| Crystal | Space group | Case | Method | Remark | Result |
|---|---|---|---|---|---|
| rhombohedral Mg4Au2Sn | R-3m, No. 166 | - | DFT-HSE06 | - | D(E) averaged from about 0.4 eV below to about 0.4 eV above E_F 0.284 states/eV per atom |
| LaRhBN | P4/nmm | - | DFT-PBEsol | - | D(E) averaged from about 0.4 eV below to about 0.4 eV above E_F 0.215 states/eV per atom |
| Rh2Al5 | P63/mmc | Co substituting for Rh (9-fold site), 1 in 8 | mTASK | - | D(E) averaged from about 0.4 eV below to about 0.4 eV above E_F 0.139 states/eV per atom |
| hexagonal Co7Pd | P-6m2, No. 187 | point defect V_Co[0] (site 3 of 3), 24-atom simulation cell | DFT-r2SCAN | - | D(E) averaged from about 0.4 eV below to about 0.4 eV above E_F 0.795 states/eV per atom; DOS spin polarization near E_F -68.15 %; net spin magnetic moment per cell 38.14 μ_B; largest local magnetic moment (spin contribution) 2.021 μ_B |
| Ca2Rh3AlSi4 | P-4m2 | neutral Rh-on-Ca antisite, 30-atom cell | DFT-r2SCAN | - | D(E) averaged from about 0.4 eV below to about 0.4 eV above E_F 0.438 states/eV per atom |
| monoclinic Zr2V2C3N | C2/m, No. 12 | - | OFR2 | - | D(E) averaged from about 0.4 eV below to about 0.4 eV above E_F 0.418 states/eV per atom |
| L10 NiFe | - | point defect Ir_Fe, 1-in-16 replacement | DFT-r2SCAN | - | D(E) averaged from about 0.4 eV below to about 0.4 eV above E_F 0.611 states/eV per atom; DOS spin polarization near E_F -51.90 %; net spin magnetic moment per cell 54.86 μ_B; largest local magnetic moment (spin contribution) 3.010 μ_B |
| BaCaCuAl | R3m | Zn substituting for Al, 1 in 7 | OFR2 | - | D(E) averaged from about 0.4 eV below to about 0.4 eV above E_F 0.902 states/eV per atom |
| hexagonal Co7B3 | P63mc, No. 186 | point defect Mn_Co (site 1 of 3), 1-in-28 replacement | r²SCAN+rVV10 | - | D(E) averaged from about 0.4 eV below to about 0.4 eV above E_F 0.635 states/eV per atom; DOS spin polarization near E_F -51.20 %; net spin magnetic moment per cell 39.3 μ_B; largest local magnetic moment (spin contribution) 2.905 μ_B |
| tetragonal LaAg2Al2 | I4/mmm, No. 139 | point defect In_Ag, 10% In substitution | DFT-PBEsol | - | D(E) averaged from about 0.4 eV below to about 0.4 eV above E_F 0.580 states/eV per atom |
| rhombohedral Ca2Rh3As | R-3m, No. 166 | point defect V_Ca[0], 24-atom simulation cell | rev-vdW-DF2 | - | D(E) averaged from about 0.4 eV below to about 0.4 eV above E_F 0.642 states/eV per atom |
| Ag3Cu2 | I4/mmm | Au substituting for Cu, 1 in 10 | SOGGA | doubtful | D(E) averaged from about 0.4 eV below to about 0.4 eV above E_F 0.257 states/eV per atom |
| tetragonal La2Ir3PdAl4 | P-4m2, No. 115 | - | DFT-r2SCAN | - | D(E) averaged from about 0.4 eV below to about 0.4 eV above E_F 0.606 states/eV per atom |
| Au7Al3 | P63mc | Hg substituting for Al, 1 in 12 | r²SCAN+SOC | - | D(E) averaged from about 0.4 eV below to about 0.4 eV above E_F 0.271 states/eV per atom |
| Si11C | P-4m2 | neutral Si vacancy (site 5 of 6), 48-atom cell | BEEF-vdW | - | D(E) averaged from about 0.4 eV below to about 0.4 eV above E_F 0.127 states/eV per atom |
| monoclinic Ca2Y3S6 | C2/m, No. 12 | point defect Xe_i[0], 33-atom simulation cell | SG4 | - | D(E) averaged from about 0.4 eV below to about 0.4 eV above E_F 0.228 states/eV per atom |